InAlSb<sub>2</sub> [R3m, No. 160] by PBEsol -> formation enthalpy -0.08 eV atom⁻¹
MoWSi<sub>2</sub>C<sub>4</sub> [P3m1, No. 156], superlattice period 1 + 1 by PBEsol -> formation enthalpy 0.29 eV atom⁻¹
Li<sub>2</sub>CuGe [F-43m, No. 216] by MACE-MPA-0 (machine-learned potential) -> formation enthalpy -0.32 eV atom⁻¹
CdZnSeTe [Pmm2, No. 25] by PET-OMat-S+D3(BJ) (machine-learned potential) -> formation enthalpy -0.46 eV atom⁻¹
chalcopyrite CdGeAs2 [I-42d] by r2SCAN -> formation enthalpy -0.15 eV atom⁻¹ [experiment: formation enthalpy -64.8 kJ/mol]
HfTiSi<sub>2</sub> [P2<sub>1</sub>/m, No. 11] by PBEsol -> formation enthalpy -0.86 eV atom⁻¹
PbHfO<sub>3</sub> [P4mm, No. 99] by PBEsol -> formation enthalpy -2.65 eV atom⁻¹
CoNiSi2 [Pmm2] by LDA (remark: doubtful: it includes the strain energy of another functional's geometry) -> formation enthalpy -0.56 eV atom⁻¹
HfWN<sub>2</sub> [P-3m1, No. 164] by PBEsol (remark: doubtful: it includes the strain energy of another functional's geometry) -> formation enthalpy -0.93 eV atom⁻¹
KLiTaNbO<sub>6</sub> [R3, No. 146], superlattice period 1 + 1 by r²SCAN+D3(BJ)-ATM -> formation enthalpy -2.83 eV atom⁻¹
BaSrPt<sub>2</sub>As<sub>2</sub> [P-3m1, No. 164], superlattice period 3 + 3 by PET-OMAD-S (machine-learned potential) -> formation enthalpy -0.96 eV atom⁻¹
ScVAl2Sb2 [F222] by LDA -> formation enthalpy -0.20 eV atom⁻¹
TiVCrN<sub>3</sub> [P-3m1, No. 164] by PBEsol -> formation enthalpy -1.23 eV atom⁻¹
KTlPb<sub>2</sub>I<sub>6</sub> [Amm2, No. 38], superlattice period 1 + 1 by PBEsol -> formation enthalpy -0.97 eV atom⁻¹
Mg<sub>3</sub>P<sub>2</sub> [Pn-3m, No. 224] by PBE+D3(BJ) (remark: doubtful: it includes the strain energy of another functional's geometry) -> formation enthalpy -0.49 eV atom⁻¹ [experiment: Mg3P2 (Ia-3): formation enthalpy -464.6 kJ/mol (298 K, relative to white phosphorus)]
TaVNb<sub>2</sub>As<sub>2</sub>P<sub>2</sub> [Pmn2<sub>1</sub>, No. 31], superlattice period 2 + 2 by PBE -> formation enthalpy -0.75 eV atom⁻¹
Na2AuAs [Cmcm] by r2SCAN (remark: doubtful: it includes the strain energy of another functional's geometry) -> formation enthalpy -0.60 eV atom⁻¹
GaScAs<sub>2</sub> [R3m, No. 160] by PBE -> formation enthalpy -0.55 eV atom⁻¹
Pb2Sn2TeSSe2 [P4/mmm], 3 + 3 superlattice by r2SCAN -> formation enthalpy -0.47 eV atom⁻¹
Co<sub>3</sub>Ag [P6<sub>3</sub>/mmc, No. 194] by PBE -> formation enthalpy 0.31 eV atom⁻¹
ZnCdTe2 [P-4m2] by PET-MAD-S 1.6 (machine-learned potential) -> formation enthalpy -0.58 eV atom⁻¹
Be<sub>8</sub>Cu<sub>2</sub>MgCd [P-4m2, No. 115], superlattice period 1 + 1 by PBE -> formation enthalpy 0.02 eV atom⁻¹
WMoSe2S2 [P3m1], 4 + 4 superlattice by MS2 (remark: doubtful: it includes the strain energy of another functional's geometry) -> formation enthalpy -0.74 eV atom⁻¹
Ga2CO [R3m] by r2SCAN (remark: doubtful: it includes the strain energy of another functional's geometry) -> formation enthalpy -0.58 eV atom⁻¹
Ni<sub>2</sub>Pd<sub>2</sub>SiGe<sub>3</sub> [Pm, No. 6], superlattice period 1 + 1 by r2SCAN -> formation enthalpy -0.37 eV atom⁻¹
WMoS<sub>4</sub> [P-6m2, No. 187] by PBE (remark: doubtful: it includes the strain energy of another functional's geometry) -> formation enthalpy -0.92 eV atom⁻¹
NbMoSe2S2 [P3m1], 2 + 2 superlattice by r2SCAN (remark: doubtful: it includes the strain energy of another functional's geometry) -> formation enthalpy -0.96 eV atom⁻¹
IrO2, sheet by PBEsol (remark: doubtful: it includes the strain energy of another functional's geometry) -> formation enthalpy -0.59 eV atom⁻¹
CaLaBi [I4/mmm, No. 139], superlattice period 1 + 1 by PET-OMAD-S (machine-learned potential) -> formation enthalpy -0.72 eV atom⁻¹
Eu4SeSTe2 [P4/mmm], 1 + 1 superlattice by PBEsol -> formation enthalpy -1.86 eV atom⁻¹
Ta<sub>4</sub>MoWCo<sub>2</sub> [P4/nmm, No. 129], superlattice period 2 + 2 by PBE -> formation enthalpy -0.11 eV atom⁻¹
GeC, freestanding sheet by rev-vdW-DF2 -> formation enthalpy 0.92 eV atom⁻¹